Bi₂HfO₆Pb (space group R3) by AM05 → volume per atom 16 A^3/atom
InAlPAs (space group Pmm2), +0.75% uniaxial strain along [001] by DFT-r2SCAN → lowest optical-branch frequency at the BZ center (negative for an imaginary mode) 50.27 cm-1
AlCZr (space group P4/nmm) by TM → ΔHf -0.6 eV atom⁻¹
Al₃Ti₂W (space group P2/m) by DFT-r2SCAN → lattice constant a 4.054 angstrom, unit cell dimension b 4.191 angstrom, c-axis lattice parameter 5.873 angstrom, calculated density 6.392 g/cm³, nearest-neighbor distance averaged over all atoms 2.706 angstrom, average nearest-neighbor distance around W (CN = 12) 2.793 angstrom
MoN₃Y (space group Ama2), -0.75% isotropic strain within the (010) plane by WC → calculated electronic band gap 0.9 eV
CaGeO₃ perovskite (space group Pnma), uniaxial strain ∥ [001]: +1% by DFT-r2SCAN → lowest optical-branch frequency at the BZ center (negative for an imaginary mode) 147.5 cm-1, mean electronic dielectric constant ε∞ 4.091, static refractive index n(0) averaged over directions 2.023
Cu₅In (space group P6̄m2) by DFT-r2SCAN → density of states within about 0.2 eV of the Fermi energy 0.262 states/eV per atom, ħω_p (directional average) 7.237 eV, unscreened plasma energy in the basal plane 7.067 eV, ħω_p,c 7.565 eV, mean ρ0 × λ over crystal directions 9.854 10⁻¹⁶ Ω m², in-plane ρλ product 9.802 10⁻¹⁶ Ω m²
ordered Cd₀.₆Mg₀.₄Se (space group R3m), [11̄00]–[112̄0] shear strain: +2.4% by DFT-HSE06 → calculated minimum direct band gap 1.884 eV, strain energy per atom 0.973 meV per atom, stress in shear 0.465 GPa
GaAsSSe3 (space group P1) by TM → volume per atom 26 A^3/atom
Ta5Pt2 (space group I4/mmm) by r2SCAN+rVV10 → ΔHf -0.4 eV atom⁻¹
PtS₂SeSn (space group C2/m), -0.75% isotropic strain within the (010) plane by r2SCAN+rVV10 → largest S–ligand distance in the first coordination shell 2.438 angstrom, strain component in the direction normal to (010) 0.180 %
Li2BaZrO4 (space group I-42m) by DFT-PBEsol → static dielectric constant κ 11
AlInO₇Si₂ (space group C2) by DFT-r2SCAN → me* 0.45 m0
AgAu₂In₂Sn (space group P4̄m2) by DFT-HSE06 → density of states within about 0.2 eV of the Fermi energy 0.273 states/eV per atom
F₂Fe₂OPb₂S₂ (space group I4/mmm), under an applied pressure of 4 GPa by DFT (LDA) → density of states within about 0.2 eV of the Fermi energy 0.419 states/eV per atom, spin polarization near the Fermi level -59.62 %, largest local magnetic moment (spin contribution) 3.437 μ_B
Nb3Mn2Pd (space group P4/mmm) by DFT-r2SCAN → density of states within about 0.2 eV of the Fermi energy 0.535 states/eV per atom
LuScCu2O2Te2 (space group P4mm) by DFT-r2SCAN (remark: without LO-TO splitting) → maximum zone-center phonon frequency (no LO-TO splitting) 519 cm-1
LiNb₃O₈ (space group Cm), under an applied pressure of 4 GPa by DFT-r2SCAN → largest Li–ligand distance in the first coordination shell 2.110 angstrom, relative change in volume ΔV/V0 -3.072 %
HgSc₈ZnZr₂ (space group I4/mmm), uniaxial strain ∥ [110]: +2% by WC → density of states within about 0.4 eV of the Fermi energy 1.438 states/eV per atom
Cu₂Ir₂Ni (space group R3̄m) by DFT-r2SCAN → density of states within about 0.2 eV of the Fermi energy 0.841 states/eV per atom, spin polarization near the Fermi level -19.84 %, largest local magnetic moment (spin contribution) 0.547 μ_B
OY₃Zr (space group Pm3̄m) by DFT-PBEsol → ΔHf -1.1 eV atom⁻¹
Br₇RbSc₂ (space group Cmmm) by DFT-PBEsol → volume per atom 31 A^3/atom
Au₄Bi₄SiSn (space group Pm), +0.75% isotropic strain within the (001) plane by DFT-PBEsol → volume per atom 25 A^3/atom
Ba3NiO4 (space group R-3c), +2.4% uniaxial strain along [11-20] by MACE-MPA-0+D3(BJ) (machine-learned potential) (remark: without LO-TO splitting) → maximum zone-center phonon frequency (no LO-TO splitting) 465 cm-1
BiFe₂LaO₆ (space group R32) by DFT-PBEsol → net magnetization 0.6 μB/atom
ZrIrRhNi (space group Pmmm) by SevenNet-l3i5 (machine-learned potential) → lowest optical-branch frequency at the BZ center (negative for an imaginary mode) 112.7 cm-1
AsPdSb (space group Pmn2₁) by r2SCAN+SOC → volume per atom 21 A^3/atom
Ti₅Zn (space group P6̄m2), fixed MgTi₅ cell by DFT-PBEsol → density of states within about 0.2 eV of the Fermi energy 1.046 states/eV per atom, ħω_p (directional average) 3.153 eV, unscreened plasma energy in the basal plane 3.542 eV, ħω_p,c 2.176 eV, mean ρ0 × λ over crystal directions 15.43 10⁻¹⁶ Ω m², in-plane ρλ product 12.40 10⁻¹⁶ Ω m²
Hf₂O₇Pb₃ (space group I4/mmm) by revPBE0 → lowest optical-branch frequency at the BZ center (negative for an imaginary mode) -102.8 cm-1
AsMo (space group P6̄m2) by PET-OMAD-S (machine-learned potential) → GH 92.26 GPa, VRH Young's modulus 237.5 GPa, C11 249.8 GPa, C12 109.1 GPa, C13 163.1 GPa, C33 373.6 GPa
BeGeN₂ (space group I4̄2d) by DFT-PBEsol → volume per atom 9 A^3/atom
Ga₂LaSc (space group Cmmm) by rVV10 → calculated electronic band gap 0.0 eV